First-principles data

HSE06 run on C12H15NO5 (P21) finished: calculated VBM–CBM gap = 3.5 eV
r2SCAN+U run on LuCr4Cm3O12 (Pm) finished: convex hull distance ΔE_hull = 6 meV atom⁻¹, theoretical density = 9.67 g/cm3, M_tot = 0.00 μB per formula unit, formation energy E_f calculated with spin–orbit coupling (SOC) = -3.080 eV atom⁻¹
r2SCAN+rVV10 run on CeCl8Cu2Pb (P-1) finished: magnitude of the spin contribution to the cerium magnetic moment in the presence of SOC = 0.68 μ_B, magnitude of the spin contribution to the copper magnetic moment in the presence of SOC = 0.25 μ_B
r2SCAN run on NaCl-type AsPa finished: PDOS(EF) of protactinium 6d orbitals per eV per atom of Pa = 0.25, PDOS(EF) of protactinium 5f orbitals per eV per atom of Pa = 1.33, PDOS(EF) of arsenic 4s orbitals per eV per atom of As = 0.004, PDOS(EF) of arsenic 4p orbitals per eV per atom of As = 0.022
r2SCAN run on HfIr5Ti4 (P4/mmm) (remark: metallic, and in good metals electrons carry most of the heat) finished: Pugh's ratio B/G = 2.66, compressional wave velocity = 4.99 km/s, sound velocity vT (shear mode) = 2.50 km/s, average sound velocity = 2.80 km/s, Debye temperature TD = 336 K, κL,min = 0.90 W/m·K
r2SCAN+U+rVV10 shifted to the HSE06 gap run on RbLiCoCl4 (P21/m) finished: long-wavelength refractive index = 1.67, high-frequency dielectric constant = 2.79, n(589 nm) = 1.69, optical anisotropy Δn in the long-wavelength limit = 0.025, birefringence at 589 nm = 0.026, Abbe value = 42
r2SCAN run on Ca2CuRh2 (Immm) finished: Bader volume averaged over Ca sites = 14.0 Å3, Bader volume averaged over Rh sites = 25.9 Å3, Bader volume averaged over Cu sites = 19.3 Å3
r2SCAN+rVV10 run on Ge4Sn2Te7 (R-3m) finished: B0 = 36 GPa
r2SCAN+rVV10 run on Ba2MgSe3 (Pnma) finished: calculated Eg^dir = 2.38 eV
r2SCAN run on Ni3V2 (Cmcm) finished: occupation n_3d per V atom = 4.0, V 3d-band center vs. EF (occupied states) = -2.18 eV, occupation n_3d per Ni atom = 8.8, Ni 3d-band center vs. EF (occupied states) = -2.39 eV
r2SCAN+rVV10 shifted to the HSE06 gap run on Li3Pm2Te6Y (C2/m) finished: n(589 nm, E ⊥ ab) = 3.05, index of refraction along b at a wavelength of 589 nm = 3.29, real part of the refractive index for E ∥ a at 589 nm = 3.29
r2SCAN+rVV10 run on BaCl8H2Sn (P-1) finished: formation energy = -1.4 eV atom⁻¹
r2SCAN+U run on FeMo2O8Rb (P-3) finished: total magnetic moment per atom = 0.0 μB/atom
r2SCAN+rVV10 run on BrCrSe (Pmmn) finished: electron effective mass along b = 0.22 m_e, electron effective mass me* along the a direction = 6.0 m_e, electron effective mass along c = 12 m_e
r2SCAN run on AlGaIr (Pnma) finished: EFG tensor eigenvalue Vzz for Ga = -7.27 ×10²¹ V/m², EFG asymmetry (Ga) = 0.56, Ga quadrupolar coupling magnitude = 30.1 MHz, highest-frequency Ga NQR line = 15.8 MHz, EFG tensor eigenvalue Vzz for Al = -1.76 ×10²¹ V/m², EFG asymmetry (Al) = 0.33
r2SCAN shifted to the HSE06 gap run on Zn2VO4(OH) (Pnma) finished: photon energy hν at the 1 per micron onset of direct absorption = 4.56 eV, calculated onset energy in excess of the band gap Eg = 0.20 eV, photon energy hν at the 10 per micron onset of direct absorption = 4.86 eV, α_dir(589 nm) = 0.00 per μm, limiting efficiency of a 0.5-micrometre-thick solar cell based on the direct absorption spectrum = 0.0 %
r2SCAN+U+rVV10 run on Ni5(TeO3)4Cl2 (C2/c) finished: valence-band density-of-states effective mass = 9.0 m_e, 300 K effective density of valence-band states NV = 6.7e+20 cm^-3, VB1–VB2 splitting in the spin channel of the VBM = 0.00 eV
r2SCAN+rVV10 run on Al3(PO4)2F3·7H2O (P-1) finished: conduction-band mass along the layers = 0.56 m_e, density of states effective mass for electrons = 0.55 m_e, NC (300 K) = 1e+19 cm^-3, E_CB2 − E_CB1 = 1.53 eV, valence-band hole effective mass = 18 m_e, intralayer hole effective mass = 12 m_e
r2SCAN run on CrMnTiW (F-43m) finished: mean atoms-in-molecules (AIM) charge on Ti = 1.26 e, mean atoms-in-molecules (AIM) charge on W = -0.62 e, mean atoms-in-molecules (AIM) charge on Cr = -0.08 e, mean atoms-in-molecules (AIM) charge on Mn = -0.56 e
r2SCAN run on Mg3Pt3Sc (Cmmm) finished: real part of the dielectric constant at a wavelength of 633 nm = -8.6, Im(ε) at 633 nm = 13
r2SCAN+rVV10 run on Ag2CaCl9Rb3 (P-3m1) finished: mean atoms-in-molecules (AIM) charge on Rb = 0.89 e, mean atoms-in-molecules (AIM) charge on Ag = 0.85 e, mean atoms-in-molecules (AIM) charge on Ca = 1.56 e, mean atoms-in-molecules (AIM) charge on Cl = -0.66 e
r2SCAN run on IrK2O6Tl2 (C2/m) finished: EFG tensor eigenvalue Vzz for K = -3.22 ×10²¹ V/m², EFG asymmetry (K) = 0.29, K quadrupolar coupling magnitude = 4.70 MHz, highest-frequency K NQR line = 2.38 MHz, EFG tensor eigenvalue Vzz for Tl = 23.5 ×10²¹ V/m², EFG asymmetry (Tl) = 0.01
r2SCAN+rVV10 run on Eu2S3Tl (P-3m1) finished: occupation n_3p per S atom = 4.6, S 3p-band center vs. EF (occupied states) = -2.38 eV
r2SCAN run on LiNpO6Pa (P-31c) finished: mean atoms-in-molecules (AIM) charge on Li = 0.91 e, mean atoms-in-molecules (AIM) charge on Pa = 3.04 e, mean atoms-in-molecules (AIM) charge on Np = 2.83 e, mean atoms-in-molecules (AIM) charge on O = -1.13 e